Relaxed structures from a DFT study of these cases:
- the reaction Sc(OiPr)2* + F* + iPrOH(g) → Sc(OiPr)3* + HF(g) at a top Sc atom (originally bonded to 5 F) on ScF3(100) at its fivefold site
- the reaction Sc(OiPr)3* → Sc vacancy + Sc(OiPr)3(g) at a top Sc atom (originally bonded to 5 F) on ScF3(100) at its fivefold site
- the reaction Sc* + 3 F* → Sc vacancy + ScF3(g) at a top Sc atom (originally bonded to 5 F) on ScF3(100) at its fivefold site
- the reaction Sc* + 3 F* + 3 iPrOH(g) → Sc vacancy + Sc(OiPr)3(g) + 3 HF(g) at a top Sc atom (originally bonded to 5 F) on ScF3(100) at its fivefold site
- the etch reaction ScF3(s) + 3 iPrOH(g) → Sc(OiPr)3(g) + 3 HF(g) of bulk ScF3 (Pm-3m)
- a top Sc atom (originally bonded to 5 F) carrying 2 OiPr (the surface has 2 F fewer) on ScF3(100) at its fivefold site
- a top Sc atom (originally bonded to 5 F) carrying 3 OiPr (the surface has 3 F fewer) on ScF3(100) at its fivefold site

They can include metastable forms and reference structures, such as a clean host or a free molecule. Learned potentials proposed many of the starting structures, and made any amorphous part.

A slab (C9F87H21O3Sc30), relaxed in r2SCAN+rVV10 with the first 35 atoms held:
150
Lattice="12.7155 0 0 0 12.7155 0 0 0 32.5" pbc="T T F"
F 8.837 1.39 6.002
F 1.21 3.934 6.002
F 6.298 6.477 6
F 11.379 9.02 6.001
F 3.749 11.561 6.002
Sc 8.912 1.263 7.825
Sc 1.282 3.806 7.824
Sc 6.368 6.349 7.822
Sc 11.455 8.892 7.823
Sc 3.825 11.435 7.824
F 10.866 0.598 7.906
F 0.639 1.844 7.917
F 3.237 3.141 7.907
F 5.725 4.387 7.915
F 8.323 5.684 7.906
F 10.812 6.931 7.918
F 0.694 8.227 7.903
F 3.183 9.474 7.919
F 5.78 10.771 7.904
F 8.268 12.017 7.918
F 4.487 0.663 8.087
F 6.963 1.904 8.101
F 9.573 3.205 8.089
F 12.049 4.447 8.099
F 1.943 5.748 8.091
F 4.419 6.989 8.096
F 7.029 8.292 8.088
F 9.506 9.533 8.1
F 12.117 10.835 8.087
F 1.877 12.076 8.102
Sc 0.005 0.001 8.293
Sc 5.091 2.544 8.293
Sc 10.177 5.087 8.293
Sc 2.548 7.63 8.292
Sc 7.634 10.173 8.293
F 1.347 3.665 9.966
F 6.444 6.237 9.968
F 11.518 8.777 9.958
F 3.92 11.317 9.97
F 8.965 1.145 10.07
F 12.614 0.247 10.187
F 4.987 2.67 10.208
F 10.081 5.2 10.208
F 2.481 7.766 10.206
F 7.541 10.352 10.204
F 12.069 10.83 11.816
F 1.893 12.065 11.836
F 9.532 3.2 11.931
Sc 1.286 3.788 11.914
Sc 6.371 6.357 11.917
Sc 11.448 8.901 11.924
Sc 3.803 11.434 11.919
F 6.978 1.879 11.955
F 12.078 4.431 12.008
F 1.911 5.71 11.97
F 4.45 6.969 11.989
F 6.968 8.284 11.989
F 9.509 9.503 11.981
F 4.428 0.64 12.05
Sc 8.907 1.29 12.067
F 10.848 6.972 12.085
F 0.669 1.886 12.24
F 3.194 3.183 12.241
F 5.753 4.448 12.175
F 8.285 5.763 12.233
F 0.642 8.259 12.207
F 3.198 9.522 12.203
Sc 7.628 10.187 12.246
F 5.707 10.833 12.222
Sc 12.714 12.691 12.205
F 10.817 0.636 12.255
Sc 5.111 2.532 12.26
Sc 10.181 5.077 12.252
Sc 2.545 7.609 12.262
F 8.292 12.087 12.3
F 11.453 9.262 13.926
F 1.191 3.95 13.956
F 6.299 6.459 13.99
F 3.584 11.572 13.988
F 0.308 12.335 14.131
F 8.706 1.611 14.168
F 5.373 2.412 14.215
F 10.062 4.557 14.2
F 2.642 7.443 14.221
F 7.626 10.064 14.199
F 10.696 6.949 14.753
F 10.969 0.856 15.02
F 3.214 3.111 15.73
Sc 1.362 3.738 15.842
Sc 11.329 8.617 15.79
Sc 6.386 6.397 15.898
Sc 3.677 11.462 15.898
F 12.273 4.709 16.009
Sc 10.337 5.341 16.03
F 0.553 8.094 15.981
Sc 9.262 1.358 16.113
F 0.639 1.866 16.143
F 3.13 9.554 16.117
F 5.604 10.861 16.097
F 8.478 12.133 16.118
Sc 12.43 12.634 16.057
F 4.401 0.575 16.207
F 5.874 4.484 16.168
F 8.33 5.847 16.187
F 6.947 8.261 16.197
F 9.515 9.383 16.164
F 11.975 10.633 16.217
Sc 5.231 2.496 16.288
F 4.522 6.951 16.312
Sc 2.52 7.567 16.341
Sc 7.633 10.247 16.275
F 2.051 5.538 16.362
F 1.797 12.051 16.399
O 7.208 1.852 16.772
O 9.992 3.381 16.847
F 10.915 7.048 17.107
O 10.886 0.43 17.352
H 12.189 2.373 17.997
F 4.527 2.742 17.996
H 6.594 12.239 17.997
F 7.527 10.158 18.122
H 8.482 1.153 18.244
C 7.428 1.524 18.154
F 2.388 7.749 18.168
C 10.335 3.453 18.254
H 12.405 4.117 18.308
H 10.366 10.705 18.393
H 0.071 11.471 18.418
C 11.815 3.228 18.548
C 6.542 0.392 18.644
H 7.693 3.621 18.557
H 8.927 5.112 18.563
H 10.636 5.584 18.65
C 11.034 0.011 18.713
H 0.454 0.483 18.701
H 5.511 0.743 18.709
H 9.78 2.66 18.761
C 9.92 4.789 18.873
H 9.078 11.797 18.869
C 10.126 11.557 19.031
C 12.497 12.375 18.967
C 7.296 2.743 19.058
H 6.248 2.922 19.286
H 10.768 0.859 19.36
H 6.856 0.081 19.642
H 11.945 3.041 19.617
H 7.836 2.592 19.995
H 9.908 4.7 19.961
H 12.668 12.156 20.022
H 10.246 11.253 20.073

A slab (C9F87H21O3Sc30), relaxed in r2SCAN+rVV10 with the first 35 atoms held:
150
Lattice="12.7155 0 0 0 12.7155 0 0 0 32.5" pbc="T T F"
F 8.837 1.39 6.002
F 1.21 3.934 6.002
F 6.298 6.477 6
F 11.379 9.02 6.001
F 3.749 11.561 6.002
Sc 8.912 1.263 7.825
Sc 1.282 3.806 7.824
Sc 6.368 6.349 7.822
Sc 11.455 8.892 7.823
Sc 3.825 11.435 7.824
F 10.866 0.598 7.906
F 0.639 1.844 7.917
F 3.237 3.141 7.907
F 5.725 4.387 7.915
F 8.323 5.684 7.906
F 10.812 6.931 7.918
F 0.694 8.227 7.903
F 3.183 9.474 7.919
F 5.78 10.771 7.904
F 8.268 12.017 7.918
F 4.487 0.663 8.087
F 6.963 1.904 8.101
F 9.573 3.205 8.089
F 12.049 4.447 8.099
F 1.943 5.748 8.091
F 4.419 6.989 8.096
F 7.029 8.292 8.088
F 9.506 9.533 8.1
F 12.117 10.835 8.087
F 1.877 12.076 8.102
Sc 0.005 0.001 8.293
Sc 5.091 2.544 8.293
Sc 10.177 5.087 8.293
Sc 2.548 7.63 8.292
Sc 7.634 10.173 8.293
F 1.406 3.668 9.956
F 6.438 6.255 10.019
F 11.512 8.756 9.968
F 3.913 11.303 9.967
F 8.994 1.167 10.066
F 12.568 0.159 10.197
F 4.963 2.685 10.202
F 10.044 5.319 10.183
F 2.462 7.757 10.209
F 7.534 10.352 10.201
F 12.108 4.498 11.797
F 1.897 12.109 11.842
F 7.008 1.953 11.917
Sc 1.296 3.805 11.9
Sc 11.445 8.891 11.914
Sc 3.807 11.444 11.916
F 4.471 0.627 11.974
F 9.616 3.173 11.972
F 1.959 5.707 12.018
Sc 6.376 6.357 12.025
F 4.455 7.034 12.024
F 7.047 8.277 12.01
F 9.545 9.564 11.957
F 12.113 10.794 12.004
Sc 8.9 1.283 12.066
F 0.611 1.918 12.178
F 5.692 4.451 12.202
Sc 10.202 5.07 12.164
F 8.298 5.672 12.25
F 0.615 8.228 12.192
F 3.14 9.556 12.198
Sc 7.628 10.185 12.247
F 8.236 12.111 12.237
Sc 0.003 12.712 12.222
F 10.798 0.577 12.29
Sc 5.11 2.533 12.251
F 3.168 3.138 12.286
F 10.804 6.993 12.259
Sc 2.555 7.627 12.275
F 5.69 10.784 12.251
F 1.032 3.968 13.938
F 6.326 6.486 14.016
F 11.354 9.023 13.987
F 3.573 11.624 13.979
F 10.485 4.728 14.117
F 8.71 1.581 14.17
F 5.391 2.231 14.169
F 2.531 7.559 14.24
F 7.779 10.186 14.191
F 0.334 12.508 14.167
F 11.026 1.075 15.074
F 3.226 3.143 15.546
F 8.444 5.67 15.715
Sc 1.428 3.837 15.81
F 5.808 4.443 15.875
Sc 11.453 8.953 15.89
Sc 3.694 11.538 15.894
Sc 10.292 5.073 16.029
F 7.087 8.308 16.032
F 5.614 10.899 16.042
Sc 12.496 0.158 16.098
Sc 9.223 1.315 16.14
Sc 6.46 6.371 16.096
F 0.584 8.287 16.145
F 8.487 12.141 16.145
F 4.422 0.614 16.232
Sc 5.238 2.552 16.217
F 12.299 4.663 16.177
F 10.851 7.044 16.229
F 4.536 7.067 16.246
F 3.123 9.653 16.183
F 12.068 10.841 16.185
F 0.695 2.01 16.298
F 2.078 5.632 16.3
F 9.616 9.538 16.319
Sc 7.606 10.235 16.277
Sc 2.611 7.65 16.372
F 1.82 12.181 16.408
O 7.224 1.9 16.749
O 9.984 3.284 16.918
O 10.894 0.456 17.374
F 4.428 2.82 17.879
F 6.898 6.118 17.896
F 7.466 10.226 18.122
H 6.692 12.337 18.106
C 7.426 1.67 18.154
F 2.392 7.747 18.198
H 8.495 1.347 18.288
H 12.066 2.361 18.251
C 10.283 3.574 18.317
H 8.97 5.366 18.283
H 10.744 5.727 18.288
H 10.359 10.722 18.429
H 7.614 3.812 18.468
H 12.394 4.089 18.456
H 0.077 11.529 18.473
C 9.957 5.039 18.635
C 11.015 0.037 18.738
C 6.571 0.532 18.685
H 5.524 0.837 18.681
C 11.72 3.273 18.721
H 0.429 0.537 18.788
H 9.619 2.949 18.912
H 9.059 11.817 18.851
C 7.22 2.936 18.975
C 10.104 11.585 19.046
C 12.475 12.418 19.028
H 6.155 3.103 19.126
H 10.726 0.886 19.375
H 6.851 0.309 19.717
H 9.955 5.181 19.716
H 11.767 3.151 19.806
H 7.688 2.84 19.958
H 10.195 11.298 20.096
H 12.622 12.194 20.085

A slab (C9F87H21O3Sc30), relaxed in r2SCAN+rVV10 with the first 35 atoms held:
150
Lattice="12.7155 0 0 0 12.7155 0 0 0 32.5" pbc="T T F"
F 8.837 1.39 6.002
F 1.21 3.934 6.002
F 6.298 6.477 6
F 11.379 9.02 6.001
F 3.749 11.561 6.002
Sc 8.912 1.263 7.825
Sc 1.282 3.806 7.824
Sc 6.368 6.349 7.822
Sc 11.455 8.892 7.823
Sc 3.825 11.435 7.824
F 10.866 0.598 7.906
F 0.639 1.844 7.917
F 3.237 3.141 7.907
F 5.725 4.387 7.915
F 8.323 5.684 7.906
F 10.812 6.931 7.918
F 0.694 8.227 7.903
F 3.183 9.474 7.919
F 5.78 10.771 7.904
F 8.268 12.017 7.918
F 4.487 0.663 8.087
F 6.963 1.904 8.101
F 9.573 3.205 8.089
F 12.049 4.447 8.099
F 1.943 5.748 8.091
F 4.419 6.989 8.096
F 7.029 8.292 8.088
F 9.506 9.533 8.1
F 12.117 10.835 8.087
F 1.877 12.076 8.102
Sc 0.005 0.001 8.293
Sc 5.091 2.544 8.293
Sc 10.177 5.087 8.293
Sc 2.548 7.63 8.292
Sc 7.634 10.173 8.293
F 11.52 8.779 9.94
F 1.348 3.676 9.969
F 6.44 6.234 9.973
F 3.911 11.323 9.978
F 8.972 1.14 10.071
F 12.606 0.238 10.189
F 4.992 2.673 10.209
F 10.081 5.186 10.209
F 2.493 7.758 10.207
F 7.541 10.358 10.203
F 12.085 10.826 11.817
F 9.554 3.192 11.933
Sc 1.287 3.789 11.919
Sc 6.373 6.36 11.922
Sc 11.447 8.897 11.899
Sc 3.803 11.436 11.93
F 1.898 12.075 11.856
F 6.987 1.895 11.957
F 12.086 4.454 12.021
F 1.928 5.704 11.99
F 4.457 6.983 12.003
F 6.985 8.281 11.977
F 9.512 9.521 11.977
F 4.439 0.639 12.06
Sc 8.911 1.29 12.067
F 10.82 6.979 12.055
F 0.655 1.89 12.211
F 3.193 3.174 12.241
F 5.741 4.457 12.194
F 8.28 5.747 12.236
F 0.638 8.241 12.179
F 3.185 9.528 12.21
Sc 7.627 10.189 12.244
F 5.703 10.824 12.208
Sc 0 12.691 12.209
F 10.812 0.616 12.287
Sc 5.113 2.535 12.259
Sc 10.182 5.076 12.258
Sc 2.546 7.61 12.264
F 8.28 12.091 12.305
F 11.459 9.229 13.885
F 1.18 3.909 13.965
F 6.325 6.499 13.999
F 3.604 11.563 14.014
F 0.317 12.395 14.143
F 8.727 1.596 14.166
F 5.381 2.407 14.213
F 10.044 4.542 14.206
F 2.636 7.45 14.223
F 7.562 10.069 14.199
F 10.772 6.903 14.722
F 11.02 0.968 15.091
F 3.219 3.103 15.72
Sc 11.342 8.608 15.748
Sc 1.363 3.72 15.855
Sc 6.396 6.409 15.906
Sc 3.67 11.462 15.93
F 12.288 4.729 16.018
Sc 10.349 5.336 16.028
F 0.554 8.074 15.992
F 9.511 9.388 16.03
Sc 9.271 1.358 16.113
F 3.124 9.552 16.125
F 12.033 10.629 16.05
F 8.471 12.151 16.079
Sc 12.422 12.622 16.079
F 4.41 0.573 16.217
F 0.651 1.856 16.195
F 5.864 4.501 16.163
F 8.338 5.843 16.179
F 5.6 10.857 16.189
Sc 5.228 2.502 16.28
F 4.529 6.965 16.302
Sc 2.522 7.556 16.343
F 6.955 8.27 16.285
Sc 7.64 10.26 16.273
F 2.069 5.523 16.359
F 1.784 12.046 16.46
O 7.223 1.891 16.747
O 10.04 3.366 16.853
F 10.858 7.095 17.077
O 10.847 0.233 17.412
H 10.586 10.211 17.928
F 4.525 2.737 17.991
C 7.481 1.667 18.139
H 12.152 2.192 18.129
F 7.771 10.274 18.124
H 6.763 12.335 18.135
H 8.552 1.348 18.234
H 12.524 3.942 18.189
F 2.405 7.729 18.172
C 10.408 3.475 18.251
H 7.755 3.783 18.413
H 9.143 5.261 18.494
C 11.866 3.148 18.551
H 10.89 5.585 18.603
H 9.354 12.154 18.585
C 10.446 12.252 18.615
C 6.66 0.529 18.719
C 11.002 10.841 18.709
H 12.095 10.83 18.654
H 5.611 0.823 18.766
H 9.797 2.756 18.796
C 10.103 4.86 18.825
C 7.331 2.943 18.957
H 6.277 3.139 19.141
H 12.002 3.099 19.633
H 6.996 0.309 19.735
H 10.708 10.408 19.666
C 10.841 0.313 19.862
H 11.927 0.423 19.921
H 10.395 1.305 19.893
H 7.838 2.848 19.921
H 10.059 4.797 19.913
H 10.507 12.486 20.748

A slab (C9F87H21O3Sc30), relaxed in r2SCAN+rVV10 with the first 35 atoms held:
150
Lattice="12.7155 0 0 0 12.7155 0 0 0 32.5" pbc="T T F"
F 8.837 1.39 6.002
F 1.21 3.934 6.002
F 6.298 6.477 6
F 11.379 9.02 6.001
F 3.749 11.561 6.002
Sc 8.912 1.263 7.825
Sc 1.282 3.806 7.824
Sc 6.368 6.349 7.822
Sc 11.455 8.892 7.823
Sc 3.825 11.435 7.824
F 10.866 0.598 7.906
F 0.639 1.844 7.917
F 3.237 3.141 7.907
F 5.725 4.387 7.915
F 8.323 5.684 7.906
F 10.812 6.931 7.918
F 0.694 8.227 7.903
F 3.183 9.474 7.919
F 5.78 10.771 7.904
F 8.268 12.017 7.918
F 4.487 0.663 8.087
F 6.963 1.904 8.101
F 9.573 3.205 8.089
F 12.049 4.447 8.099
F 1.943 5.748 8.091
F 4.419 6.989 8.096
F 7.029 8.292 8.088
F 9.506 9.533 8.1
F 12.117 10.835 8.087
F 1.877 12.076 8.102
Sc 0.005 0.001 8.293
Sc 5.091 2.544 8.293
Sc 10.177 5.087 8.293
Sc 2.548 7.63 8.292
Sc 7.634 10.173 8.293
F 11.549 8.887 9.944
F 1.322 3.692 9.968
F 6.429 6.256 9.966
F 3.847 11.309 10.047
F 12.653 0.129 10.196
F 8.913 1.232 10.165
F 5.08 2.686 10.195
F 10.053 5.062 10.202
F 2.49 7.777 10.204
F 7.578 10.344 10.203
F 4.389 0.68 11.824
Sc 1.28 3.827 11.918
Sc 6.367 6.357 11.935
F 10.915 6.955 11.873
F 6.932 8.304 11.894
Sc 11.457 8.883 11.89
F 12.045 4.335 12.012
F 1.799 5.769 11.984
F 4.413 6.893 12.014
F 9.527 9.455 12.003
F 3.213 3.315 12.136
F 5.851 4.41 12.099
F 12.003 10.837 12.096
Sc 3.835 11.466 12.059
F 1.86 12.002 12.093
Sc 0.001 0.01 12.187
F 10.861 0.744 12.167
Sc 8.905 1.255 12.19
F 0.756 1.881 12.194
Sc 5.082 2.542 12.217
Sc 10.182 5.093 12.237
F 8.307 5.81 12.197
F 0.668 8.371 12.162
Sc 7.637 10.154 12.243
F 8.358 12.019 12.243
F 6.965 1.841 12.277
F 9.447 3.222 12.295
Sc 2.555 7.641 12.261
F 3.273 9.517 12.266
F 5.766 10.876 12.264
F 1.239 3.932 14.004
F 6.366 6.641 13.957
F 11.353 8.727 13.966
F 4.744 2.024 14.093
F 10.482 5.543 14.138
F 3.777 11.693 14.09
F 2.492 7.48 14.208
F 7.737 9.893 14.219
F 12.563 12.709 14.182
F 8.985 1.022 14.276
F 5.278 4.382 14.72
F 10.161 3.18 15.096
F 7.126 2.48 15.694
F 8.175 5.386 15.756
Sc 6.176 5.857 15.771
Sc 5.166 2.699 15.921
Sc 1.308 3.839 15.913
Sc 11.412 8.762 15.873
F 3.185 9.582 16.001
F 5.781 10.646 15.967
F 0.726 1.902 16.057
Sc 10.172 4.901 16.059
F 4.452 6.809 16.133
F 12.029 10.704 16.073
Sc 12.682 12.691 16.104
F 0.564 8.225 16.188
F 9.526 9.337 16.15
Sc 7.447 9.568 16.233
Sc 3.895 11.513 16.204
F 4.641 0.78 16.326
Sc 9.063 1.766 16.259
F 3.176 3.219 16.311
F 1.89 5.678 16.258
Sc 2.592 7.669 16.321
F 12.186 4.434 16.446
F 10.792 6.918 16.409
F 6.948 7.677 16.448
F 1.849 12.117 16.381
O 10.993 0.709 16.885
F 5.757 4.35 17.097
O 9.47 3.563 17.43
O 8.153 0.817 17.605
H 8.775 6.179 17.924
F 7.724 10.069 17.976
F 4.017 11.431 18.044
H 6.558 12.324 17.991
H 5.958 2.132 18.133
F 2.552 7.692 18.161
C 11.093 0.601 18.334
H 10.527 11.233 18.316
C 7.167 0.357 18.507
H 12.063 2.522 18.485
H 7.755 3.971 18.485
H 12.288 11.479 18.481
H 0.485 1.155 18.553
C 8.837 4.091 18.608
H 10.137 0.93 18.734
C 9.162 5.574 18.749
H 10.245 5.723 18.833
C 11.297 11.869 18.756
C 12.203 1.504 18.851
C 6.25 1.486 18.964
H 5.342 1.076 19.407
H 8.477 11.622 19.43
H 6.742 2.135 19.691
H 9.095 2.282 19.748
H 8.713 5.978 19.657
C 7.793 12.411 19.728
C 9.296 3.346 19.844
H 11.234 11.791 19.843
H 12.195 1.517 19.943
H 10.366 3.495 20.005
H 8.321 0.429 20.344
H 7.011 11.957 20.341
H 8.763 3.715 20.724

A slab (C9F87H21O3Sc30), relaxed in r2SCAN+rVV10 with the first 35 atoms held:
150
Lattice="12.7155 0 0 0 12.7155 0 0 0 32.5" pbc="T T F"
F 8.837 1.39 6.002
F 1.21 3.934 6.002
F 6.298 6.477 6
F 11.379 9.02 6.001
F 3.749 11.561 6.002
Sc 8.912 1.263 7.825
Sc 1.282 3.806 7.824
Sc 6.368 6.349 7.822
Sc 11.455 8.892 7.823
Sc 3.825 11.435 7.824
F 10.866 0.598 7.906
F 0.639 1.844 7.917
F 3.237 3.141 7.907
F 5.725 4.387 7.915
F 8.323 5.684 7.906
F 10.812 6.931 7.918
F 0.694 8.227 7.903
F 3.183 9.474 7.919
F 5.78 10.771 7.904
F 8.268 12.017 7.918
F 4.487 0.663 8.087
F 6.963 1.904 8.101
F 9.573 3.205 8.089
F 12.049 4.447 8.099
F 1.943 5.748 8.091
F 4.419 6.989 8.096
F 7.029 8.292 8.088
F 9.506 9.533 8.1
F 12.117 10.835 8.087
F 1.877 12.076 8.102
Sc 0.005 0.001 8.293
Sc 5.091 2.544 8.293
Sc 10.177 5.087 8.293
Sc 2.548 7.63 8.292
Sc 7.634 10.173 8.293
F 9.004 1.07 9.986
F 1.332 3.684 9.979
F 6.418 6.218 9.995
F 11.55 8.755 9.965
F 3.857 11.344 9.986
F 12.569 0.15 10.214
F 5.096 2.679 10.209
F 10.036 5.262 10.192
F 2.455 7.779 10.202
F 7.593 10.425 10.193
F 12.036 4.404 11.828
F 9.522 9.529 11.788
Sc 8.909 1.238 11.895
F 9.506 3.154 11.936
F 6.959 8.297 11.883
Sc 11.428 8.894 11.915
F 1.869 12.037 11.943
F 4.419 0.666 11.983
F 7.021 1.861 11.969
Sc 1.262 3.813 11.951
F 1.861 5.737 11.992
Sc 6.357 6.356 11.979
F 4.417 6.941 12.01
F 12.031 10.826 12.012
Sc 3.82 11.441 11.965
F 3.203 3.227 12.103
F 5.756 10.86 12.086
F 0.665 1.884 12.215
Sc 10.179 5.069 12.213
F 8.28 5.717 12.224
F 10.83 6.974 12.23
F 0.621 8.313 12.202
F 3.229 9.523 12.207
Sc 7.637 10.148 12.225
F 10.793 0.664 12.322
Sc 5.089 2.538 12.255
F 5.767 4.428 12.26
Sc 2.533 7.627 12.254
Sc 0.012 12.701 12.266
F 8.302 12.089 12.354
F 0.936 4.002 13.969
F 6.36 6.625 13.978
F 11.242 9.067 13.976
F 3.651 11.649 13.991
H 9.703 2.168 14.109
F 8.141 9.725 14.098
F 5.522 2.204 14.172
F 10.344 4.732 14.153
F 2.486 7.524 14.199
F 0.117 12.554 14.248
H 8.616 0.743 14.408
H 7.97 2.411 14.475
C 8.842 1.784 14.669
F 5.867 10.596 14.741
F 3.103 2.904 14.76
F 5.271 4.522 15.525
Sc 1.54 3.67 15.835
H 11.298 1.535 15.868
F 8.143 5.361 15.889
F 10.821 6.912 15.887
Sc 11.324 8.859 15.888
Sc 4.289 11.269 15.856
Sc 4.725 2.629 16
Sc 6.274 6.268 15.974
F 3.352 9.495 16.008
Sc 7.435 10.091 15.978
F 0.922 1.752 16.078
C 9.204 1.817 16.15
F 0.497 8.228 16.142
H 10.365 0.014 16.151
F 4.636 0.575 16.185
Sc 10.336 4.901 16.202
F 1.984 5.591 16.158
F 4.433 7.003 16.217
F 12.124 10.704 16.175
F 8.154 11.796 16.165
F 12.263 4.228 16.347
Sc 2.504 7.614 16.31
F 6.985 8.132 16.34
Sc 0.49 12.473 16.311
C 10.488 1.062 16.438
F 9.497 9.392 16.449
F 2.357 11.878 16.401
O 9.34 3.162 16.589
H 8.391 1.347 16.708
F 6.404 2.786 17.101
F 3.127 3.201 17.137
F 5.754 10.662 17.134
H 10.727 1.114 17.499
Sc 7.9 4.086 17.869
O 6.509 5.613 17.887
O 9.661 5.293 18.048
F 0.072 12.651 18.084
F 2.417 7.67 18.153
H 11.937 6.779 18.354
H 4.041 4.913 18.644
H 5.239 7.068 18.598
H 10.448 7.734 18.648
H 11.976 4.315 19.047
C 5.753 6.18 18.986
C 11.105 6.954 19.045
C 10.314 5.674 19.27
C 4.718 5.18 19.456
F 7.966 3.431 19.593
H 7.468 7.282 19.685
H 5.207 4.275 19.829
C 11.184 4.535 19.769
H 10.583 3.638 19.919
H 9.526 5.869 20.004
H 11.531 7.31 19.984
C 6.712 6.602 20.082
H 4.12 5.609 20.263
H 7.205 5.727 20.512
H 11.654 4.799 20.717
H 6.171 7.116 20.877

A slab (C9F87H21O3Sc30), relaxed in r2SCAN+rVV10 with the first 35 atoms held:
150
Lattice="12.7155 0 0 0 12.7155 0 0 0 32.5" pbc="T T F"
F 8.837 1.39 6.002
F 1.21 3.934 6.002
F 6.298 6.477 6
F 11.379 9.02 6.001
F 3.749 11.561 6.002
Sc 8.912 1.263 7.825
Sc 1.282 3.806 7.824
Sc 6.368 6.349 7.822
Sc 11.455 8.892 7.823
Sc 3.825 11.435 7.824
F 10.866 0.598 7.906
F 0.639 1.844 7.917
F 3.237 3.141 7.907
F 5.725 4.387 7.915
F 8.323 5.684 7.906
F 10.812 6.931 7.918
F 0.694 8.227 7.903
F 3.183 9.474 7.919
F 5.78 10.771 7.904
F 8.268 12.017 7.918
F 4.487 0.663 8.087
F 6.963 1.904 8.101
F 9.573 3.205 8.089
F 12.049 4.447 8.099
F 1.943 5.748 8.091
F 4.419 6.989 8.096
F 7.029 8.292 8.088
F 9.506 9.533 8.1
F 12.117 10.835 8.087
F 1.877 12.076 8.102
Sc 0.005 0.001 8.293
Sc 5.091 2.544 8.293
Sc 10.177 5.087 8.293
Sc 2.548 7.63 8.292
Sc 7.634 10.173 8.293
F 9.036 1.133 9.993
F 1.33 3.678 9.973
F 6.435 6.225 10.005
F 11.562 8.786 9.964
F 3.857 11.337 9.98
F 12.56 0.142 10.22
F 5.089 2.695 10.201
F 9.991 5.173 10.196
F 2.445 7.789 10.197
F 7.589 10.398 10.198
F 12.028 4.396 11.796
F 9.532 9.547 11.813
Sc 8.905 1.246 11.904
F 7.02 1.876 11.935
Sc 1.258 3.819 11.946
F 6.99 8.286 11.935
Sc 11.439 8.902 11.916
F 1.868 12.049 11.949
F 4.427 0.658 11.952
F 1.86 5.739 11.962
Sc 6.361 6.349 11.996
F 4.428 6.951 11.977
Sc 3.817 11.436 11.961
F 3.195 3.224 12.087
F 10.826 6.982 12.138
F 5.745 10.82 12.1
F 12.036 10.832 12.053
F 0.655 1.894 12.219
Sc 5.08 2.535 12.234
F 9.518 3.139 12.152
Sc 10.188 5.079 12.218
F 8.284 5.704 12.247
Sc 2.541 7.622 12.247
F 0.626 8.308 12.221
F 3.215 9.523 12.201
Sc 7.64 10.149 12.24
F 5.762 4.425 12.257
F 8.287 12.096 12.308
Sc 0.012 12.712 12.281
F 10.782 0.662 12.359
F 0.921 4.04 13.958
F 6.336 6.597 13.997
F 11.24 8.999 13.983
F 3.661 11.636 13.977
F 5.494 2.18 14.14
F 8.148 9.815 14.13
H 8.279 2.248 14.156
F 10.492 4.955 14.163
F 2.566 7.464 14.182
H 8.991 0.564 14.285
F 0.113 12.582 14.265
F 3.063 2.897 14.729
C 8.685 1.474 14.817
F 5.987 10.864 14.784
H 10.657 2.317 14.892
H 7.88 1.162 15.482
F 5.272 4.519 15.524
C 9.866 2.024 15.602
Sc 1.527 3.701 15.827
F 8.246 5.436 15.804
Sc 11.382 8.914 15.902
F 3.384 9.492 15.902
Sc 4.3 11.283 15.852
H 10.711 0.091 16.04
Sc 4.694 2.627 15.953
Sc 6.334 6.236 16.007
F 0.57 8.283 16.048
Sc 7.446 10.103 16.041
F 0.852 1.796 16.082
F 4.605 0.581 16.193
Sc 10.376 4.993 16.19
F 2.019 5.604 16.155
F 10.887 6.991 16.179
F 12.149 10.752 16.195
O 9.469 3.184 16.32
F 4.499 6.995 16.302
Sc 2.564 7.625 16.291
F 7.032 8.121 16.346
Sc 0.509 12.516 16.341
F 12.28 4.274 16.351
F 9.538 9.425 16.402
F 2.361 11.882 16.385
C 10.433 1.008 16.575
F 8.125 11.727 16.618
F 6.445 2.649 16.909
H 11.273 1.443 17.117
F 3.108 3.197 17.111
F 5.676 10.532 17.137
H 9.682 0.703 17.304
Sc 7.975 3.809 17.728
O 6.638 5.42 17.847
F 9.624 5.102 18.007
F 2.42 7.759 18.122
F 0.161 12.655 18.133
H 4.07 5.068 18.509
H 5.621 6.975 18.735
C 5.966 5.969 19.008
H 7.911 0.722 19.217
O 8.068 2.756 19.235
C 4.764 5.113 19.348
H 5.085 4.098 19.601
C 7.975 1.542 19.949
H 7.824 6.676 19.851
H 5.829 1.67 20.147
C 6.962 6.077 20.146
H 10.116 1.365 20.165
H 4.23 5.53 20.203
H 7.311 5.083 20.44
C 9.224 1.355 20.792
C 6.706 1.545 20.785
H 6.493 6.545 21.013
H 9.19 0.403 21.326
H 6.6 0.606 21.332
H 9.306 2.162 21.523
H 6.732 2.366 21.505
